Simulation summary

Within PBEsol on rescaled r²SCAN geometries, an unsupported 0.88-nm-thick nanosheet with (100) faces, made of tantalum(III) nitride (Fm-3m) (4 atomic layers, 300 K, current along [011]) (remark: not checked against measurements) is found to have a ballistic Landauer conductance per width of 17.1 G₀/nm, a conductance per unit cross-section in the ballistic limit of 1.51 ×10¹⁵ S/m², a ballistic conductance per unit area relative to bulk of 0.906 and a CRTA conductivity divided by the bulk value at identical τ of 0.795.
Within HSE06 on r²SCAN geometries, an O atom (bonded to 1 In, 1 Ga and 2 Zn; 2.72 Å from the defect) at an O vacancy holding one H (charge -1; as H on metal; the missing O was bonded to 1 In and 3 Zn; nearest metals Zn at 1.7 Å, Zn at 1.9 Å, In at 2.0 Å, Zn at 2.1 Å and Zn at 3.3 Å) in amorphous oxide with a metal composition of In:Ga:Zn = 3:1:2 (remark: such values missed their lab check; a learned potential made the glass; it may ionize in a larger cell; metals trap two of the electrons, and in HSE06 such forms are almost never as stable as charge +1) is found to have a ¹⁷O NMR quadrupolar coupling parameter C_Q of 2.46 MHz.
Within r²SCAN+rVV10, a single Ru adatom on monolayer WSe2 under 1.5% of biaxial tension is found to have a nearest-neighbor Se distance at the lowest-energy site of 2.38 Å, a height above the topmost atom of the clean surface at the most stable adsorption site of 1.20 Å, a QTAIM (Bader) charge at the minimum-energy site of 0.20 e and an adatom local spin magnetic moment, magnitude, by Hirshfeld analysis at the energetically most favourable site of 1.48 μ_B.
Within r²SCAN ΔSCF on r²SCAN+rVV10 geometries, a C atom (in a molecule with no bond to the surface; bonded to H, 2 C and Ru; one of 10 alike) of intact adsorbed RuCp2 on amorphous Al2O3 with 7.2 OH per nm² (coverage 0.90 per nm²) (remark: its lab check passed, but had no case like this; one small patch, and a learned potential made the glass; the surface is metastable, as it has a lower form) is found to have a C 1s core ionization energy (relative to the vacuum level of the surface with no adsorbate, calibrated using one experimental peak) of 289.42 eV.
The H_{i}–H_{i} pair in cubic yttrium sesquioxide (charge -1, spin 1/2, about C3 symmetry, nucleus: H with 6 O at 2.40 to 2.54 Å and 4 Y at 2.45 to 2.49 Å, part of the defect and with the most spin) was studied in HSE06 (remark: this charge is never the stable one), where its isotropic ¹H HFCC a_iso equals 1139 MHz, its ¹H anisotropic hyperfine constant b (A∥ = a + 2b) equals 0.92 MHz, its net unpaired spin inside the atomic Voronoi polyhedron equals 0.627 electrons and its PAW-sphere s spin population of the atom equals 0.304 electrons.
The etch step H(g) → H (on its neighbour O), with none of the surface's bonds parted, though O-Si is stretched to 2.3 Å (the first reaction of H• near the Si-O back bond of (*O)2(*S)SiF; S in place of one of the site's O neighbours) on α-cristobalite SiO2(101) with 4.9 single Si-OH groups per nm² (1.63 nm² cell) was studied in r²SCAN+rVV10, where its zero-point energy contribution to the activation energy from the adsorbed state equals 0.03 eV, its zero-point energy correction to the transition-state energy, relative to the separated reactants equals 0.06 eV, its ΔZPE_ads (before reaction) equals 0.04 eV and its difference in zero-point vibrational energy between the product and the separated reactants equals 0.25 eV.
Within ωB97M-V//r²SCAN+rVV10, the ligand transfer F* + Zn(CH3)2 → CH3* + ZnF(CH3), which hands CH3 to a top In atom (originally bonded to 3 O and 3 F) on fluorinated (111) facet of bixbyite In2O3 carrying 3.4 F per square nanometre (1.78 nm² cell) (remark: r2SCAN+rVV10 missed its lab check on barriers; a higher saddle may lie on the way; the barrier may be largely the molecule's release from another site; the reagent may bind far more strongly at the surface's O) is found to have an energy barrier from the adsorbed state of 1.10 eV and an overall barrier including desorption (largest rise from any state to a later one) of 1.74 eV.
Within harmonic transition-state theory on rev-vdW-DF2, Ir(acac)(CO)2(ads) → Ir(CH3C(O)CC(CH3)O)(CO)2(ads) + H(ads) on Ir(211) at a preadsorbed NH coverage of 7.7 nm⁻² (1.82 nm² cell, acac: acetylacetonate) (remark: this method missed its lab check on clean surfaces' barriers; it may split as it lands; the barrier may be far too high, as the path may not begin at the reactant's lowest pose; may be too fast, as any rise to the separated fragments isn't counted) is found to have a 200 °C forward rate constant, log10(k/s⁻¹) of 7.6, a 300 °C forward rate constant, log10(k/s⁻¹) of 8.8 and a 400 °C forward rate constant, log10(k/s⁻¹) of 9.6.
HCOOH* → COOH* + H* on Ru(10-15) at a DMBD precoverage of 1.2 nm⁻² (1.69 nm² cell, dmbd: 2,3-dimethylbutadiene) was studied in r²SCAN+rVV10//rev-vdW-DF2 (remark: the same calculation in rev-vdW-DF2 missed its lab check on clean surfaces' barriers; the clean surface was searched harder than the layer; the clean surface's cell may differ in width; the clean surface's value is doubtful), where its transition-state destabilization relative to the clean surface, both energies referenced to the gas (positive = less stable) equals 0.33 eV.
Within r2SCAN, the N_{O}–Si_{Hf} pair in o-hafnium(IV) oxide (Pca21) (charge +1, at a 3-fold site of O, C1 symmetry, local vibrational mode: the highest of 3, shared by the defect's N and Si) (remark: its lab check passed, but had no case like this) is found to have a vibrational frequency in the harmonic approximation of 921 cm-1, a wavenumber ν̃ in the harmonic approximation (Si-30 replacing Si-28 on the defect's Si site) of 910 cm-1, a harmonic frequency ω with nitrogen-15 substituted for the defect's nitrogen-14 atom of 910 cm-1 and a ¹⁸O-labelled mode wavenumber in the harmonic approximation (label replacing one ¹⁶O at 1.67 Å from the Si of the defect) of 918 cm-1.
interstitial H near the HfSiO4/Si(001) interface (0.2 Å into the amorphous HfSiO4 from interface 1, the upper (001) face of Si against HfSiO4, bonded to 1 Hf + 1 Si at charge +1, bonded to 1 Si at charge -1) was studied in r2SCAN (remark: one site in one model; shallow levels aren't counted; includes a wider rearrangement of the stack), where its stable defect charge state q from VBM to CBM of Si equals 1 e.
an O vacancy with added N near the interface of amorphous HfO2 on amorphous InGa3Zn2O8 (2.0 Å into the amorphous HfO2 from interface 1) was studied in HSE06 (remark: one site in one model; the defect moves or rebonds away from this site; includes a wider rearrangement of the stack; this method missed its lab check), where its (+5/+4) charge transition level above the VBM of amorphous InGa3Zn2O8 equals 1.96 eV.
Within r²SCAN+rVV10//rev-vdW-DF2, N2O adsorbed on Mo(110) precovered with 4.5 N(CH3)2 per nm² (1.12 nm² cell) (remark: the same calculation in rev-vdW-DF2 missed its lab check on clean surfaces; an adsorbed state may be short-lived; it may split as it lands) is found to have an adsorption energy (negative values indicate binding) of -2.58 eV.
Within LAK on r²SCAN geometries, an O atom (bonded to 2 In and 2 Ga at 1.87 to 2.45 Å) in non-crystalline In-Ga oxide of metal composition In:Ga = 3:1 (defect-free, quenched sample 6) (remark: such values missed their lab check; a learned potential made the glass) is found to have a ¹⁷O NMR quadrupolar coupling parameter C_Q of 2.87 MHz.
Within RPBE on r²SCAN geometries, P_Ru substitutional defect in amorphous Ru80P20 (mean over sites) (remark: not checked against measurements; a learned potential made the glass; some hops end in hardly any well; sites were chosen for an easy hop of the host's atom) is found to have a vacancy-mediated migration barrier into an adjacent Ru vacancy of 0.56 eV.
Within optB86b-vdW on r²SCAN geometries, Be solute in zirconium (P63/mmc) (remark: the same calculation in r2SCAN missed its lab check on differences between solutes) is found to have an equilibrium Ea for diffusion via vacancies, from the ground-state site of 3.09 eV.
an In vacancy near the interface of Al2O3 on As-terminated In0.5Ga0.5As(001) (8.4 Å into the In0.5Ga0.5As from interface 2, the lower As-terminated (001) face of In0.5Ga0.5As against Al2O3, at a site bonded to 4 As) was studied in HSE06 (remark: one site in one model; the defect moves or rebonds away from this site), where its net spin moment of the cell at charge +2 equals 1 μ_B, its shortest As-As distance across the vacancy in charge state +2 equals 2.47 Å and its Hirshfeld spin population of the most spin-polarized atom, In, charge state +2 equals 0.32 μ_B.
Ni(NO) adsorbed on Al-terminated NiAl(100) was studied in optB88-vdW//rev-vdW-DF2 (remark: the same calculation in rev-vdW-DF2 missed its lab check; some starts fell apart, so it may be short-lived), where its reaction energy to form it from solid nickel and gaseous NH3, H2O and H2 equals 1.19 eV.
The recoil ejection of SiBr from the surface of (100) silicon substrate, originally bare with buckled dimers in a p(2×2) pattern, that has taken up 3.4 × 10¹⁴ Br atoms cm⁻² (kick along the outward normal to the group SiBr as a whole, which has 3 Si-Si bonds to the surface and whose Si lies 2.08 Å below the highest atom, 1.18 nm² cell at 0 K, one trajectory after a recoil of 17.28 eV) was studied in r²SCAN molecular dynamics, where its increase in potential energy at t = 77.08 fs equals 8.17 eV, its increase in potential energy at t = 90.42 fs equals 8.66 eV and its increase in potential energy at t = 103.6 fs equals 8.65 eV.
Within HSE06 ΔSCF on r²SCAN+rVV10 geometries, an N atom (in NH; bonded to H, and to N of the surface; accepting an H bond from N) of reacted atomic N (turned into NH (with H from the slab, on N)) on NH2/NH-terminated β-Si3N4(0001) with 6.0 NH2 nm⁻² and 6.0 NH nm⁻² (coverage 0.67 per nm²) (remark: its lab check passed, but had no case like this; other products may be lower; less sure, as electrons probably drifted into a level that the hole pulls down; about the mean of a spin-split line) is found to have a N 1s core ionization energy (relative to the vacuum level of the surface with no adsorbate, calibrated using one experimental peak) of 402.74 eV and a N 1s CLS relative to the substrate component of 2.31 eV.
Within optB86b-vdW on r²SCAN geometries, a K_{Cu} center in copper dialuminide (I4/mcm) (rich limits set by the pure elements or spontaneous vacancies, ignoring other compounds) (remark: not checked against measurements) is found to have a dissolution energy of K from bulk K (Cu-rich) of 4.81 eV and a dissolution energy of K from bulk K (Al-rich) of 4.32 eV.
CH3CH(CH2)NCHCH* → CH3CH(CH)NCHCH* + H* on the Ni/Si-terminated NiSi(010) surface (lattice parameters b < a < c) was studied in harmonic transition-state theory on rev-vdW-DF2 (remark: this method missed its lab check on barriers), where its 200 °C forward rate constant, log10(k/s⁻¹) equals 1.1, its 300 °C forward rate constant, log10(k/s⁻¹) equals 3.2, its 400 °C forward rate constant, log10(k/s⁻¹) equals 4.7 and its log10 of the reverse rate constant in s⁻¹ at 300 °C, per site at unit coverages equals 6.7.
Within r2SCAN, an In atom (bonded to 5 O; 3.76 Å from the defect) at an O vacancy holding one H (charge +1; as H on metal; the missing O was bonded to 2 In, 1 Ga and 1 Zn; nearest metals Ga at 1.7 Å, In at 2.2 Å, In at 2.3 Å, Zn at 2.7 Å and Ga at 3.2 Å) in amorphous oxide with a metal composition of In:Ga:Zn = 3:1:1 (remark: not checked against measurements; a learned potential made the glass; includes a lasting rearrangement of the glass; without the cell's charged background, about 0.2 eV higher per unit of positive charge; with the core hole its sign may differ) is found to have an In 1s XPS binding energy shift (initial-state approximation) referenced to the mean of all In sites in the defect-free film of 0.33 eV and a ΔEB(In 1s, initial state) with respect to the same site in the defect-free cell of 0.01 eV.
the reaction Al(C2H5)2(acac)* → Al(C2H5)(acac)* + C2H5* on Al-terminated Ni2Al3(10-11) (acac: acetylacetonate) was studied in harmonic transition-state theory on rev-vdW-DF2 (remark: this method missed its lab check on barriers), where its 200 °C forward rate constant, log10(k/s⁻¹) equals 8.6, its 300 °C forward rate constant, log10(k/s⁻¹) equals 9.1, its 400 °C forward rate constant, log10(k/s⁻¹) equals 9.5, its log10 of the reverse rate constant in s⁻¹ at 300 °C, per site at unit coverages equals 5.0 and its log10 of the reactive sticking coefficient at 300 °C equals 0.0.
Within PBEsol, the band of the symmetric C-H stretch of CH3 bonded to N (one mode per cell) at the reacting site after the step SiMe3(NMe2) → SiMe3* + NMe2* on bare InAs(110) (1.6 nm² cell) (remark: the product may have lower forms) is found to have a vibrational frequency in the harmonic approximation of 2799 cm-1.
the reaction SiClF2* → SiClF* + F* on Si-terminated ZrSi2(021) (axes c < a < b) was studied in r²SCAN+rVV10//rev-vdW-DF2 (remark: not checked against measurements), where its energy change of the surface reaction, each species adsorbed on its own equals -0.10 eV.
non-crystalline Co65Ti35 (melt-quenched, begun with parallel moments) was studied in PBEsol (remark: a learned potential made the glass), where its minimum Ti–Ti interatomic distance equals 2.62 Å, its min. Ti-to-Co NN distance equals 2.20 Å and its minimum Co–Co interatomic distance equals 2.16 Å.
rutile SnO2(110) hydroxylated with 4.7 terminal + 4.7 bridging OH nm⁻², with 9.3 OH nm⁻² exchanged for Br (1.29 nm² cell) was studied in r²SCAN+rVV10 (remark: from a provisional projection; sensitive to the slab's thickness), where its mean Br-Sn ICOHP for added Br bonded to 1 Sn equals -4.91 eV and its ICOBI-derived mean bond order of Br–Sn bonds formed by added Br having 1 Sn in the first coordination shell equals 0.73.
Within r2SCAN, interstitial hydrogen near the interface of SiO2 with Si0.75Ge0.25(001) pseudomorphically strained to Si (0.6 Å into the amorphous SiO2 from interface 1, bonded to 1 Si at charge +1, bonded to 1 Si at charge -1) (remark: one site in one model; one charge is only metastable; includes a wider rearrangement of the stack; its rebonding leaves an atom further out short of a bond; the same calculation in HSE06 missed its lab check) is found to have an E(0/-1) − EV, with EV of Si0.75Ge0.25 of 0.78 eV.
gaseous Ta(NEt)Cl3 (name: trichloro(ethylimido)tantalum) was studied in binary-encounter-Bethe (BEB) theory on G0W0 levels//ωB97X-D3(BJ) (remark: not checked against measurements), where its ionization rate constant Kiz for Maxwellian electrons at Te = 2 eV equals 4.3e-16 m³/s, its ionization rate constant Kiz for Maxwellian electrons at Te = 3 eV equals 4.1e-15 m³/s, its ionization rate constant Kiz for Maxwellian electrons at Te = 5 eV equals 2.9e-14 m³/s and its ionization rate constant Kiz for Maxwellian electrons at Te = 10 eV equals 1.6e-13 m³/s.
A Ga atom (with a share of the trapped electrons; neighbours O at 1.93, 1.95 and 1.97 Å; nearest metal Zn at 2.60 Å; 1.29 Å from the defect) at an O vacancy (charge 0; the missing O was bonded to 2 Ga and 1 Zn; nearest metals Ga at 1.3 Å, Zn at 1.8 Å, Ga at 2.4 Å, Ga at 2.9 Å and Zn at 3.5 Å) in non-crystalline Ga-Zn oxide of metal composition Ga:Zn = 5:1 was studied in HSE06 ΔSCF on r²SCAN geometries (remark: not checked against measurements; a learned potential made the glass), where its ΔEB(Ga 2p) with respect to the pristine-film Ga average equals -0.77 eV.
Within r2SCAN, an O atom (bonded to 3 In; 2.96 Å from the defect) at an O vacancy holding one H (charge +1; as H on metal; the missing O was bonded to 4 In; nearest metals In at 2.1 Å, In at 2.1 Å, In at 2.5 Å, In at 2.9 Å and Zn at 3.7 Å) in amorphous oxide with a metal composition of In:Ga:Zn = 10:1:1 (remark: not checked against measurements; a learned potential made the glass; without the cell's charged background, about 0.2 eV higher per unit of positive charge; with the core hole its sign may differ) is found to have an O 1s XPS binding energy shift (initial-state approximation) referenced to the mean of all O sites in the defect-free film of -0.05 eV and a ΔEB(O 1s, initial state) with respect to the same site in the defect-free cell of 0.22 eV.